Computed values

Task: estimate the DLPNO-CCSD(T)/CBS//B3LYP-D4 plus ωB97M-V/SMD solvation result for the aqueous-phase reaction of Sn(OH)₂(CH₃)(OSn(OH)₂(CH₃)) with H₂O to give two molecules of Sn(OH)₃(CH₃) (purely implicit solvation in pure water, undissociated molecules at 1 M) (remark: checked against only a few measurements).
Answer: ΔG_rxn at 25 °C -6.3 kJ/mol

Q: What does optB88-vdW//rev-vdW-DF2 give for NiCp2 adsorbed on Ni/Si-terminated NiSi(111) (remark: the same calculation in rev-vdW-DF2 missed its lab check)?
A: The chemisorption or physisorption energy (negative if bound) is -1.91 eV and the formation energy relative to Ni(s), CH₄(g) and H₂(g) is 10.96 eV.

Q: What does r2SCAN ΔSCF give for a Zn atom (neighbours O at 1.95, 2.01 and 2.04 Å; H at 1.59 Å; nearest metal Zn at 2.71 Å; 1.59 Å from the defect) at interstitial H (charge -1; as H on metal; nearest metals Zn at 1.6 Å, Zn at 2.0 Å, In at 2.7 Å, Ga at 2.8 Å and Zn at 3.1 Å) in InGaZnO₄ quenched into the amorphous state at 270 K ps⁻¹ (remark: not checked against measurements; a learned potential made the glass; usually not the lowest form at this charge; includes a lasting rearrangement of the glass; without the cell's charged background, about 0.2 eV higher per unit of positive charge)?
A: The Zn 2p BE shift vs. mean Zn BE of the defect-free film is -0.16 eV.

Task: estimate the transition-state theory on rev-vdW-DF2//r2SCAN+rVV10 result for the reaction O-H* + MoCl5 → O-MoCl4* + HCl at a full inhibitor layer of trimethoxy(propyl)silane (bound by Si(nPr)(OMe)3 + H* → SiC5H13O2* + CH4O; 2.8 per nm²) on amorphous SiO₂ with 4.1×10¹⁴ OH/cm² (cell footprint 1.45 nm², gas pressure set to 10 Pa) (remark: not checked against measurements; a higher saddle may lie on the way; one patch of a glass that a learned potential made; the slab has a lower form; with estimated vibrations).
Answer: log10 of the first-order rate constant for reaction of the adsorbed species, in s⁻¹, at 400 °C -11.0

Q: What does r2SCAN meta-GGA give for vacancy-mediated tungsten diffusion in niobium carbide (NbC) (Fm3̄m) (on the Nb sublattice, in a pair with one Nb vacancy)?
A: The Bader charge of W in the lowest-energy configuration is 1.75 e, the m_W, lowest-energy state is 0.0 μ_B, the defect-induced volume change upon relaxation, lowest-energy state is -5.2 Å^3 and the nearest tungsten-carbon separation in the lowest-energy state is 2.10 Å.

Task: estimate the rev-vdW-DF2 result for CH3 on N's site in free-standing monolayer h-BN (remark: the same atoms are lower as another defect; one charge is never the lowest in HSE06 (negative U); the conduction band edge is a weakly bound state; such values missed their lab check).
Answer: (+/0) charge transition level below the CBM 5.46 eV and (0/-) charge transition level below the CBM -1.18 eV

Task: estimate the ωB97M-V//r2SCAN+rVV10 result for SiMe3Cl adsorbed on Si(111), with one Cl on each top Si atom (adsorbed without dissociation, 0.87/nm²) (remark: not checked against measurements).
Answer: E_slab+ads − E_slab − E_ads,free -0.35 eV

Task: estimate the transition-state theory on r2SCAN+rVV10 result for the reaction NH2* + aniline → NHPh* + NH3 on amine-functionalized monoclinic HfO₂(001) bearing 3.8 bridging NH₂ and 3.8 bridging OH groups per square nanometer (cell footprint 1.06 nm², gas pressure set to 10 Pa) (remark: this method missed its lab check on sticking probabilities; the slab has a lower form).
Answer: E_a(from adsorbed state, 250 °C) in the Arrhenius rate law 0.77 eV, log10(A / s⁻¹) for the reaction from the adsorbed state at 250 °C 13.0, log10 of the first-order rate constant for reaction of the adsorbed species, in s⁻¹, at 250 °C 5.6, log10 of the back-reaction rate constant in s⁻¹ at 250 °C 12.5 and log10 of the reactive sticking probability at 250 °C -3.6

Q: What does r2SCAN meta-GGA give for a Ga atom (bonded to 4 O; 3.47 Å from the defect) at an O vacancy (charge +2; the missing O was bonded to 2 In and 1 Ga; nearest metals In at 2.2 Å, In at 2.2 Å, Ga at 2.3 Å, Ga at 3.5 Å and Ga at 3.5 Å) in amorphous In-Ga oxide (In:Ga = 1:1) (remark: such values missed their lab check; a learned potential made the glass)?
A: The ⁷¹Ga quadrupolar coupling constant C_Q is 10.0 MHz and the asymmetry parameter of the nuclear quadrupole interaction is 0.88.

Task: estimate the rev-vdW-DF2 result for the elementary step cyclo[CCCHCHCHCH]* → cyclo[CCCCHCHCH]* + H* on the Ir(211) surface (remark: not checked against measurements).
Answer: energy change of the surface reaction, each species adsorbed on its own -0.13 eV

Task: estimate the r2SCAN + transition-state theory with r2SCAN vibrations result for surface V_Si on LaSi₂(112) (ThSi₂ prototype, Si termination) (lowest-energy termination, no surface reconstruction) (remark: this method missed its lab check on pure metals' adatoms; a lower path may exist; this ideal face wouldn't be stable in equilibrium).
Answer: log10 of the single-defect diffusivity in the [1̄10] direction in cm² s⁻¹ at 300 °C -30.6, log10 of the surface-layer thickness–diffusivity product for mass transport (δD, cm^3 s^-1), 100 °C, along [1̄10], at exact stoichiometry -67.5, log10 of the surface-layer thickness–diffusivity product for mass transport (δD, cm^3 s^-1), 300 °C, along [1̄10], at exact stoichiometry -47.0 and log10 of the surface-layer thickness–diffusivity product for mass transport (δD, cm^3 s^-1), 400 °C, along [1̄10], at exact stoichiometry -41.3

Task: estimate the r2SCAN meta-GGA result for an In atom (bonded to 5 O; 3.67 Å from the defect) at an O vacancy holding two H (charge +2; as one H on metal and a hydroxyl; the missing O was bonded to 2 In and 2 Zn; nearest metals Zn at 1.9 Å, In at 2.2 Å, In at 2.2 Å, Zn at 2.6 Å and Zn at 3.5 Å) in a-In–Ga–Zn–O with cation ratio In:Ga:Zn = 2:1:1 (remark: not checked against measurements; a learned potential made the glass; without the cell's charged background, about 0.2 eV higher per unit of positive charge; with the core hole its sign may differ).
Answer: initial-state ΔBE(In 1s) vs. the In mean in the defect-free film 0.44 eV and initial-state ΔBE(In 1s) vs. the same atom without the defect 0.00 eV

Task: estimate the PBEsol on r2SCAN+rVV10 geometries result for a short-circuited SrVO₃(001)/wurtzite AlN(0001)/SrVO₃(001) capacitor with SrO-terminated electrodes (8 cation planes thick, cubic perovskite SrVO3 strained to fit the film, single domain) (remark: not checked against measurements; an electrode reconstructed; an interface reacted; sensitive to spin; a band edge is near the Fermi level in r2SCAN+rVV10, so carriers may spill into the film).
Answer: out-of-plane E-field in the film (negative if depolarizing) -23.4 MV/cm

Q: What does DFT (PBEsol) give for carbon-vacancy-assisted migration of carbon-site boron in C (Fd3̄m) (path: the lowest for long-range travel, charge -2) (remark: the pair may not be bound)?
A: The migration barrier is 3.35 eV.

Task: estimate the r2SCAN meta-GGA result for a Ga atom (bonded to 4 O; 3.86 Å from the defect) at an O vacancy (charge +2; the missing O was bonded to 4 In; nearest metals In at 2.3 Å, In at 2.3 Å, In at 2.5 Å, In at 3.0 Å and In at 3.2 Å) in non-crystalline In-Ga oxide of metal composition In:Ga = 3:1 (remark: such values missed their lab check; a learned potential made the glass; includes a lasting rearrangement of the glass).
Answer: ⁷¹Ga quadrupolar coupling constant C_Q 19.0 MHz and asymmetry parameter of the nuclear quadrupole interaction 0.39

Q: What does ωB97M-V//ωB97X-D3(BJ) give for dissociative ionization of gaseous Bi(OH)₂ to Bi(OH)⁺ + OH + 2e⁻ by electron impact (remark: not checked against measurements)?
A: The 0 K thermochemical threshold energy is 10.51 eV.

Task: estimate the ωB97X-D3(BJ) result for the IrCl₃ + Si₂H₆ → IrHCl₂ + SiH₃SiH₂Cl ligand-exchange transition state in the gas phase (triplet channel).
Answer: magnitude of the imaginary vibrational frequency 68 1/cm, length of the additional Ir-Si bond between the two reactants 2.43 Å, Mayer bond order for the additional inter-reactant Ir-Si bond 0.66, sum of Hirshfeld atomic charges Σq over the fragment from reactant 1 -0.06 e and spin density summed over the first reactant's atoms 2.02

Task: estimate the r2SCAN+rVV10 result for SiCl4 adsorbed on hydroxylated monoclinic ZrO2(001), with 7.5 bridging OH per nm² (coverage 0.93 per nm², intact).
Answer: shortest bond length between an Cl atom of the adsorbate and an Zr atom of the surface 2.75 Å, shortest bond length between an Si atom of the adsorbate and an O atom of the surface 1.64 Å, shortest O-H···Cl hydrogen bond length, from surface H to acceptor Cl 2.25 Å and largest Δd(Si-Cl) on adsorption 0.309 Å

Q: What does r2SCAN meta-GGA give for Co at the Σ17 (410)[001] symmetric tilt grain boundary in fcc Cu (substituting for Cu 1.9 Å from the boundary plane, one solute atom per 0.79 nm²) (remark: this method missed its lab check)?
A: The E_seg vs. substitutional solute in bulk Cu (E_seg < 0: segregation favored) is 0.01 eV.

Q: What does r2SCAN on r2SCAN+rVV10 geometries give for a Ti atom (bonded to 4 Br, and to N of the surface) of intact adsorbed TiBr4 on β-Si₃N₄(0001) surface with 6.0 NH₂ and 6.0 NH groups per nm² (surface coverage 0.67 nm⁻²)?
A: The Ti Bader charge (ground state) is 1.93 e.

Task: estimate the HSE06 on r2SCAN geometries result for a Ga atom (bonded to 4 O; to 5 O without the defect; 1.90 Å from the defect) at an O vacancy (charge +2; the missing O was bonded to 1 In, 2 Ga and 1 Zn; nearest metals Ga at 1.9 Å, Ga at 2.2 Å, Zn at 2.3 Å, In at 2.7 Å and Ga at 3.0 Å) in a-In–Ga–Zn–O with cation ratio In:Ga:Zn = 2:3:1 (remark: such values missed their lab check; a learned potential made the glass).
Answer: ⁷¹Ga quadrupolar coupling constant C_Q -22.1 MHz

Task: estimate the PBEsol ΔSCF on r2SCAN+rVV10 geometries result for an As atom (bonded to 3 H, and to Ru of the surface) of intact adsorbed AsH3 on Ru(0001), with a quarter layer of O in hcp hollows (2×2) (coverage 0.99 per nm²) (remark: not checked against measurements; at best metastable, as a reacted form is lower).
Answer: As 3d5/2 BE shift from As with 3 bonded H neighbors in AsH₃ vapor (WF of the adsorbate-free surface added) -1.32 eV

Task: estimate the RPBE on rescaled rev-vdW-DF2 geometries result for an interstitial N atom beneath the C54-TiSi₂(111) surface with Si termination (axes a < b < c, the most weakly bound atom of an adsorbed layer of 4.4 N atoms/nm² (3 per cell), with the others left on the surface, most stable site 2.15 to 4.3 Å deep) (remark: the same calculation in rev-vdW-DF2 missed its lab check on pure metals; the clean surface is partly reconstructed).
Answer: energy with respect to surface-adsorbed N 1.88 eV

Task: estimate the rev-vdW-DF2 result for interstitial N in the subsurface of Al/Ni-terminated NiAl(110) (most stable subsurface site within 2.15 Å of the surface, 1.4 N per nm²).
Answer: wavenumber ν̃ of the lowest of three localised nitrogen vibrations in a static lattice 282 1/cm, median of the three nitrogen vibration frequencies in the rigid-lattice approximation 460 1/cm and N vibrational frequency (highest of three modes, frozen lattice) 689 1/cm

Q: What does LC-ωPBE-D3(BJ)/SMD//B3LYP-D4 give for the aqueous cleavage of the Si-O bond of Si(CH=CH2)(OH)2-OSiH3 (a cluster model of a low-k film or a silane's monolayer) by water (microsolvated by 3 additional waters, in pure water, associative channel) (remark: this method missed its lab check)?
A: The effective activation Gibbs energy at 25 °C (maximum rise above the lowest preceding minimum, reactants included) is 99.4 kJ/mol and the base-10 logarithm of the per-bond Eyring rate (s⁻¹) in neat water at 25 °C is -4.6.

Q: What does PBE0-D3(BJ)//ωB97X-D3(BJ) give for the gas-phase ion-pair formation e⁻ + Se(iPr)Cl → SeCl⁻ + iPr⁺ + e⁻ (remark: not checked against measurements)?
A: The 0 K thermochemical threshold energy is 7.51 eV.

Q: What does PBE0-D3(BJ)//ωB97X-D3(BJ) give for gaseous Ru(dmae) (name: (2-dimethylaminoethoxo)ruthenium) (remark: not checked against measurements; not a one-electron transition, so may not be a spectrum's first strong band)?
A: The vertical detachment energy of the anion is 0.62 eV.

Q: What does r2SCAN + T-matrix and Boltzmann transport give for a Co_Si center in zinc-blende SiC (q = +1, defect density 1×10²⁰ cm⁻³, without phonon-carrier scattering) (remark: this method missed its lab check on dopants that give free carriers; may not be converged in the phonon mesh)?
A: The κ_L (300 K, defect mass perturbation only) is 310 W m-1 K-1.

Q: What does PBEsol + non-self-consistent spin-orbit coupling on rescaled r2SCAN geometries give for an unsupported 0.68-nm-thick nanosheet with (110) faces, made of tungsten silicide (WSi₂) (I4/mmm) (3 layers of atoms, upper face decorated with ordered nitrogen adatoms at an areal density of 5.6 nm⁻²)?
A: The DOS at E_F per conductor atom is 0.732 states/(eV atom).

Q: What does a collision-limit estimate on ωB97M(2)//PBE0-D3(BJ) give for the gas-phase reaction Hf(NH2)(OMe)3 → Hf(NH2)(OMe)2 + OMe (remark: not checked against measurements)?
A: The log10(k∞,max/s⁻¹) at 200 °C is -35.0, the log10(k∞,max/s⁻¹) at 300 °C is -25.5 and the log10(k∞,max/s⁻¹) at 400 °C is -18.9.

Task: estimate the r2SCAN+rVV10 result for a surface Si atom (bonded to 3 Ge, and to Cl of the adsorbate; 0.5 Å below the adsorbate-free surface's top heavy atom) beside reacted HCl (split into Cl (on Si) and H (on Ge)) on pristine Si₀.₅Ge₀.₅(100) with buckled dimers in a p(2×2) arrangement (surface coverage 0.82 nm⁻²) (remark: one random arrangement of the alloy; other products may be lower).
Answer: minimum Si–Ge bond length 2.39 Å, maximum bond distance r_max(Si–Ge) 2.45 Å and distance from surface Si to the bonded Cl atom of the adsorbate 2.08 Å

Q: What does RPBE give for the fcc-Cu(111)/C2/m-Al₈Mo₃(010) interface (stacking from bottom to top, 16:1 coincidence cell, strain ≤ 2.9%, close-packed rows rotated by 1° from one crystal to the next) (remark: the same calculation in r2SCAN missed its lab check; an idealized interface)?
A: The work of adhesion of Al₈Mo₃ on Cu is 2.39 J/m^2.